NaAuBaTeSe in P2, -2.4% uniaxial strain along [010]; r²SCAN (remark: without LO-TO splitting); highest Γ-point phonon frequency: 223 cm⁻¹
HfN2OZr in I4mm; PBEsol (remark: without LO-TO splitting); highest Γ-point phonon frequency: 775 cm⁻¹
AlC2Hf in P4/mmm, uniaxial strain ∥ [001]: +1.2%; PBEsol (remark: without LO-TO splitting); highest Γ-point phonon frequency: 628 cm⁻¹
AgPdPt3 in C2/c; EAM (force field) (remark: without LO-TO splitting); highest Γ-point phonon frequency: 211 cm⁻¹
As4B4InN in R3m, (10-10) biaxial strain, ε = +1.2%; MACE-MPA-0 (machine-learned potential) (remark: without LO-TO splitting); highest Γ-point phonon frequency: 626 cm⁻¹
CuInTe2 in R3m; PBEsol (remark: without LO-TO splitting); highest Γ-point phonon frequency: 188 cm⁻¹
AuBa2Cu2 in R-3m; PBEsol (remark: without LO-TO splitting); highest Γ-point phonon frequency: 176 cm⁻¹
CuGaO6Si2 in R32; HSE06 (remark: without LO-TO splitting); highest Γ-point phonon frequency: 885 cm⁻¹
gamma-GeTe in Pnma, (001) biaxial strain, ε = +3%; r²SCAN+rVV10 (remark: without LO-TO splitting); highest Γ-point phonon frequency: 168 cm⁻¹; vs lab value: unstrained GeTe (rhombohedral, R3m): highest zone-centre phonon 122 cm⁻¹ (A1 mode, Raman)
MgS2O6 in R3; HSE06+D3(BJ) (remark: without LO-TO splitting); highest Γ-point phonon frequency: 1268 cm⁻¹
AuCuGa2Se4 in I-4, same cell size and shape as AuCuIn2Se4; SevenNet-l3i5 (machine-learned potential) (remark: without LO-TO splitting); highest Γ-point phonon frequency: 176 cm⁻¹
HI2K in I4/mcm; PBEsol+D3(BJ) (remark: without LO-TO splitting); highest Γ-point phonon frequency: 1072 cm⁻¹
OPb3Sn in Pm-3m; LDA (remark: without LO-TO splitting); highest Γ-point phonon frequency: 111 cm⁻¹
Tl2PBi in I-42d; PBEsol (remark: without LO-TO splitting); highest Γ-point phonon frequency: 266 cm⁻¹
CaF6Re in R-3, (11-20) biaxial strain, ε = +1%; HSEsol (remark: without LO-TO splitting); highest Γ-point phonon frequency: 683 cm⁻¹
CuRhScZr in F-43m, 12 GPa; HSE06 (remark: without LO-TO splitting); highest Γ-point phonon frequency: 260 cm⁻¹